Computed values

crystal & space group & case & functional & result \\
\hline
GaHgVZn & Pmmm, #47 & - & HSE06 hybrid DFT & calculated VBM–CBM gap 0.0 eV \\
AgBr$_{6}$Fr$_{2}$Lu & Fm$\bar{3}$m, #225 & point defect H$_\text{i}^{0}$, 30-atom cell & DFT (PBEsol) & total spin magnetic moment of the cell 1 μ_B; maximum local spin moment 0.745 μ_B \\